Calculated properties

CoTcAs2O6 [C2/c] by r²SCAN+U => formation energy -1.4 eV/atom
PtCo4 [#11] by r²SCAN+rVV10 => bulk modulus 236 GPa
Sr6CaZrB6O18 [#148] by r²SCAN => density 4.11 g/cm³, energy above competing phases -2 meV/atom, cohesive energy 6.47 eV/atom
CaPt [Cmcm] by r²SCAN => shear modulus 29 GPa, Young's modulus 76 GPa